Formula	Symmetry	System	Method	Remark	Surface energy σ [J/m²]
GdCuGe	P63/mmc	(11-20) surface, 6.3 Å film	r2SCAN	-	1.6
orthorhombic Ti-Mo-Al compound TiMoAl2(010) surface	Imm2	slab thickness = 6.3 Å	mBEEF	doubtful: it includes the strain energy of another functional's geometry	2.0
tetragonal Y-Ni-Zn compound Y2NiZn(110) surface	P4/mmm	slab thickness = 7.2 Å	SevenNet-0 (machine-learned potential)	-	0.9
monoclinic Bi3AsTe3(010) surface	P21/m	slab thickness = 8.6 Å	PET-OMAD-S (machine-learned potential)	-	0.3
cubic Sc-Zr-Zn compound ScZrZn2(110) surface	Fm-3m	slab thickness = 7.0 Å	HSE12s+SOC	doubtful: it includes the strain energy of another functional's geometry	1.6
BaIrRhB2	I-4m2	(100) surface, 3.9 Å film	LDA	doubtful: it includes the strain energy of another functional's geometry	1.8
tetragonal lithium carbodiimide (Li2CN2)	I4/mmm	(100)-oriented surface, slab thickness = 7.3 Å	PBEsol	-	0.4
Sc2AlSi2	P4/mbm	(100) surface, 16.4 Å film	r2SCAN	-	1.5
tetragonal Ti-Ta-Ru-Al compound Ti4TaRu3Al2(110) surface	P4mm	slab thickness = 8.5 Å	r2SCAN	-	2.1
orthorhombic SrHN(001) surface	Cmcm	slab thickness = 16.3 Å	r2SCAN	-	0.4
TiTa4Nb5	P4/mmm	(101) surface, 9.6 Å film	PET-OMat-S (machine-learned potential)	-	2.2
MnPd3Ga2	P4/mmm	(110) surface, 6.6 Å film	PET-OMat-S (machine-learned potential)	-	0.9
monoclinic Hf-Au-Ga compound Hf3AuGa3(001) surface	C2/m	slab thickness = 12.5 Å	PBEsol	-	2.1
triclinic copper(II) tantalate (CuTa2O6)	P-1	(001)-oriented surface, slab thickness = 17.8 Å	r2SCAN+D3(BJ)-ATM	not the ground state	1.5
rhombohedral magnesium titanium nitride MgTiN2(11-20) surface	R-3m	slab thickness = 10.5 Å	r2SCAN+D3(BJ)-ATM	-	2.9
orthorhombic Pd-In-Ga compound Pd8InGa2(001) surface	Immm	slab thickness = 18.2 Å	HSEsol	doubtful: it includes the strain energy of another functional's geometry	1.6
tetragonal yttrium nickel zinc silicide YNiZnSi2(100) surface	I-4m2	slab thickness = 5.9 Å	r2SCAN	-	1.7
tetragonal Hf-Zr-Cu compound Hf4ZrCu(110) surface	P4/mmm	slab thickness = 8.8 Å	PBEsol	-	1.8
cubic copper phosphide Cu2P(111) surface	Fm-3m	slab thickness = 12.5 Å	r2SCAN+D3(BJ)	-	1.2
monoclinic barium indium gallium germanide BaInGa2Ge(100) surface	C2	slab thickness = 4.8 Å	AM05	doubtful: it includes the strain energy of another functional's geometry	0.6
cubic Sc-Zr-Pt-Pd compound ScZrPtPd(110) surface	F-43m	slab thickness = 7.0 Å	HSE06	doubtful: it includes the strain energy of another functional's geometry	1.3
rhombohedral Mg-La-Pt-Al compound MgLaPt4Al2(11-20) surface	R-3m	slab thickness = 8.6 Å	r2SCAN	-	1.4
NiCu3	I4/mmm	(100) surface, 5.3 Å film	WC	doubtful: it includes the strain energy of another functional's geometry	2.4
orthorhombic Ta-W compound Ta5W(010) surface	Cmmm	slab thickness = 13.9 Å	r2SCAN	-	2.6
orthorhombic calcium lead hydride Ca3PbH2(110) surface	Cmcm	slab thickness = 6.9 Å	PBEsol	-	0.8
monoclinic Ru-Ni compound Ru4Ni3(001) surface	C2/m	slab thickness = 22.8 Å	PET-OMat-S (machine-learned potential)	-	2.5
tetragonal silver copper aluminum sulfide AgCuAl2S4(100) surface	I-42m	slab thickness = 5.3 Å	HSE06	doubtful: it includes the strain energy of another functional's geometry	1.1
monoclinic zirconium titanium nitride Zr2Ti2N3(001) surface	C2/m	slab thickness = 5.1 Å	r2SCAN+SOC	doubtful: it includes the strain energy of another functional's geometry	2.2
monoclinic Ta-Mo compound TaMo(010) surface	C2/m	slab thickness = 6.8 Å	HSE06	doubtful: it includes the strain energy of another functional's geometry	3.1
orthorhombic B2NP(100) surface	Pmn21	slab thickness = 7.2 Å	r2SCAN	-	0.2
tetragonal beryllium zinc tin arsenide BeZnSn2As4(100) surface	I-42m	slab thickness = 11.5 Å	PET-MAD-S 1.6 (machine-learned potential)	-	1.0
tetragonal Ba-Sr-Ca compound Ba4Sr4Ca5(100) surface	I4/m	slab thickness = 22.2 Å	vdW-DF2	doubtful: it includes the strain energy of another functional's geometry	0.3